Calculations on the (Ca_Zr + H_i) complex in monoclinic ZrO2 [P2_1/c] (charge -1, C1 symmetry, local vibrational mode: the highest of 2, mainly a stretch of O-H) with PBEsol at r2SCAN's lattice (remark: rough, as the stretch pulls hard on its neighbours) yield a harmonic wavenumber of 2872 cm-1.
Calculations on the surface reaction CCHCHC(CH)CHC* + O* ⟶ CCHCHC(C)CHC* + OH* on the Rh(111) slab with rev-vdW-DF2 yield a C-H distance in the transition state (breaking bond) of 1.41 Å, a H-O distance in the transition state (forming bond) of 1.28 Å, a magnitude of the transition state's imaginary frequency (rigid slab) of 1698 cm-1, a net Bader charge on the adsorbate in the transition state of -1.42 e and a zero-point correction to the forward barrier of -0.16 eV.
With ωB97M-V/C-PCM//B3LYP-D4, we obtain for the aqueous cleavage of the Si-N bond of Si(NH2)2F-NHSiH3 (a cluster model of silicon nitride) by water (no further explicit waters, etchant at 1 mol/L, associative path) (remark: this method missed its lab check) a Gibbs energy of the reactant complex relative to the separated reactants (25 °C) of 11.8 kJ/mol, a Gibbs energy of the first transition state relative to the separated reactants (Si-O forms and H transfer, 25 °C) of 84.7 kJ/mol, a Gibbs energy of the first intermediate relative to the separated reactants (adduct, 25 °C) of -29.8 kJ/mol, a Gibbs energy of the second transition state relative to the separated reactants (H transfer, 25 °C) of 93.0 kJ/mol, a Gibbs energy of the second intermediate relative to the separated reactants (adduct, 25 °C) of 50.4 kJ/mol and a Gibbs energy of the third transition state relative to the separated reactants (Si-N breaks, 25 °C) of 55.2 kJ/mol.
Calculations on an O vacancy near the interfaces of HfO2 over SiO2 on Si(110) (in amorphous HfO2, 4.8 Å from the first SiO2/HfO2 interface (interface 2), site coordinated by 3 Hf) with HISS (remark: one site in one model; not converged with the cell's size; a lower structure may be missing; the same calculation in HSE06 missed its lab check) yield a transition level above valence band of Si (+2/+1) of 1.03 eV.
Calculations on a surface Al atom (bonded to 4 O, and to O of the adsorbate; 1.2 Å below the adsorbate-free surface's top heavy atom) beside adsorbed atomic O on a-Al2O3 functionalized with OH at 7.2 groups/nm² (adsorbate coverage of 0.90 per nm²) with PBEsol ΔSCF on r2SCAN+rVV10 geometries (remark: one small patch, and a learned potential made the glass; the surface is metastable, as it has a lower form; at best metastable, as a reacted form is lower; a bond of the surface opens) yield a core-level Al 2p3/2 binding-energy shift (relative to the substrate's own line) of -0.09 eV.
With ωB97M-V//ωB97X-D3(BJ), we obtain for the vapor-phase ligand metathesis of TiBr4 with SiH2I2 giving TiBr3I and SiH2BrI (remark: not checked against measurements) an activation enthalpy at 298 K (from separated reactants, singlet path) of 104.5 kJ/mol.
Calculations on O at the Σ3 (112)[1-10] symmetric tilt grain boundary of bcc W (solute in its most stable interstitial site, area per solute 0.74 nm²) with r2SCAN (remark: this method missed its lab check) yield a segregation energy from an interstitial site in bulk W (negative if bound) of -1.77 eV.
Calculations on a surface Hf atom (bonded to 6 O, and to N of the adsorbate; 3.2 Å below the adsorbate-free surface's top heavy atom) beside intact adsorbed NMe3 on a-HfO2 functionalized with OH at 6.7 groups/nm² (adsorbate coverage of 0.84 per nm²) with r2SCAN on r2SCAN+rVV10 geometries (remark: one small patch, and a learned potential made the glass) yield a Bader charge of Hf (ground state) of 2.62 e and a Bader charge of Hf (with the core hole, counting its charge) of 2.75 e.
Calculations on gas-phase negative ion formation via e⁻ + CoOI → CoO⁻ + I with r2SCAN-D4//ωB97X-D3(BJ) (remark: not checked against measurements; a ground state's spin is unsure) yield a thermochemical threshold energy at 0 K of 1.45 eV.
Calculations on a C atom (bonded to 3 H and Si; one of 3 alike) of intact adsorbed SiMe3(OEt) on Mo(110) (clean surface) (adsorbate coverage of 0.89 per nm²) with r2SCAN on r2SCAN+rVV10 geometries (remark: the hole is probably overscreened in this small cell; a charge-transfer final state, so the main line may lie higher) yield a Bader charge of C (with the core hole, counting its charge) of -1.43 e and an adsorbate's gain of Bader electrons with the core hole (which overstates the charge transfer) of 0.54.
Calculations on Sn migration by the vacancy mechanism in α-Ti [P63/mmc] (path: the lowest for long-range travel within one plane, on Ti's site, paired with a vacancy of Ti) with RPBE yield a migration barrier of 0.60 eV.
Calculations on the gas-phase dissociative electron attachment e⁻ + GeMeF → GeMe⁻ + F with CCSD(T)//ωB97X-D3(BJ) (remark: not checked against measurements) yield a thermochemical threshold energy at 0 K of 4.63 eV.
With r2SCAN, we obtain for a Zn atom (bonded to 4 O at 1.89 to 2.11 Å) (the 3rd highest in coupling of 3 such) in amorphous InGaZnO4 (cooled at 270 K/ps) (defect-free, quenched sample 8) (remark: such values missed their lab check; a learned potential made the glass) a quadrupole coupling C_Q of ⁶⁷Zn of -29.2 MHz and a field-gradient asymmetry η of 0.74.
With HSE06, we obtain for the Co_i defect in diamond cubic Si (global-minimum configuration found for each charge state) (remark: the spin is unsure) a change in formation energy at a hydrostatic volume change of +1.5% (charge 0) of -52 meV.
Calculations on a Zn atom (bonded to 5 O at 2.00 to 2.41 Å) in amorphous In-Ga-Zn-O (In:Ga:Zn = 1:1:4) (defect-free quenched configuration #3) with r2SCAN with semicore states (remark: such values missed their lab check; a learned potential made the glass) yield a quadrupole coupling C_Q of ⁶⁷Zn of 18.0 MHz.
With RPBE, we obtain for a Ga dangling bond back-bonded to three N atoms near the interface of SiO2 on the polar faces of GaN (0.7 Å into the GaN from interface 1, the Ga face, (0001), of GaN against SiO2, total charge 0, reaction: among the atoms of Ga• + HF, a step that breaks Ga-O, Ga-F, Ga-O and O-H and forms Ga-F and H-H) (remark: one path at one site in one model; a more direct path may be much lower; may include a change elsewhere in the stack; more than one step, with one saddle converged; not checked against measurements) an energy of the transition state relative to the neutral dangling bond alone and HF in the gas of 0.63 eV.
Calculations on the second intermediate in the aqueous cleavage of the Si-N bond of Si(OPO(OH)2)(OH)2-NHSiH3 (a cluster model of nitride in phosphoric acid) by water (3 further explicit waters, in pure water, associative path; at this point: adduct) with B3LYP-D4/C-PCM yield a Si-N distance (bond to the leaving group) of 2.002 Å.
Calculations on vacancy-compensated Gd-doped Pca2₁ ZrO2, Gd on 6.25% of cation sites and vacancies on 1.56% of O sites ((001) epitaxial film, +1% biaxial strain, alloy modeled by one Zr30Gd2O63 SQS, polarization reversal of 32 formula units along the lowest path found without constraints) with PBEsol (remark: not checked against measurements) yield a switching barrier of 19.0 meV per formula unit.
With rev-vdW-DF2 on r2SCAN+rVV10 geometries, we obtain for one Sn atom on unsupported perfect graphene (remark: the same calculation in r2SCAN+rVV10 missed its lab check) a binding energy (at its deepest site, against the free atom, positive if bound) of 0.47 eV and an energy relative to the free atom (at the transition state for passing through) of 10.05 eV.
Calculations on random vacancies on the Si sublattice of CoSi2 [Fm-3m] (5.8 defects per 100 lattice sites, i.e. 9% of the Si sublattice) with PBEsol yield a density of states at the Fermi level of 0.39 states/(eV atom).
Calculations on a C atom (in C3H12HfN3; bonded to 3 H and N) of the adsorbed product of the step N-Hf(NH2)(NEtMe)2* + NH3 → N-Hf(NH2)2(NEtMe)* + HNEtMe (earlier: Hf(NEtMe)4 binds at N-H and loses NEtMe as HNEtMe, then NH3 replaces the grafted group's NEtMe with NH2, releasing HNEtMe) on β-Si3N4(0001) termination carrying 6.0 NH2 + 6.0 NH per nm² (adsorbate coverage of 0.67 per nm²) with r2SCAN ΔSCF on r2SCAN+rVV10 geometries (remark: its lab check passed, but had no case like this; the product may have lower forms) yield a core-level C 1s binding energy (from the vacuum level of the adsorbate-free surface, calibrated to one measured line) of 289.47 eV.
With DD-RSH-CAM, we obtain for the H_i defect in ordered Ge0.25Si0.75 [P-4m2] (alloy with an ordered atomic arrangement) a distance from the H atom to its nearest neighbour, Si (charge +1) of 1.59 Å and a distance from the H atom to its nearest neighbour, Si (charge -1) of 1.67 Å.
With rev-vdW-DF2//r2SCAN+rVV10, we obtain for the reaction Cl* + SiMe3* → SiMe3Cl (ligand's removal by a reducing agent's fragment; following SiMe3Cl → SiMe3* + Cl*; the grafted Si is bonded to three Ru of the surface) on uncovered Ru(0001) surface (1.01 nm² simulation cell) (remark: not checked against measurements; a higher saddle may lie on the way; a lower path may exist) an activation barrier of 1.83 eV, a reverse barrier (from the adsorbed products) of 0.61 eV and an overall barrier (largest rise from any state to a later one, desorption included) of 1.90 eV.
With DD-RSH-CAM, we obtain for the As_S defect in wurtzite CdS (remark: this method missed its lab check on levels) a zero phonon line (electron capture at charge 0) of 1.42 eV, a relaxation energy (electron capture at charge 0) of 0.51 eV, a mean phonon energy (electron capture at charge 0) of 23 meV, a lower bound on the Huang Rhys factor (electron capture at charge 0) of 22.1, a classical barrier to nonradiative capture (electron capture at charge 0) of 0.41 eV and an emission peak if radiative (electron capture at charge 0) of 0.91 eV.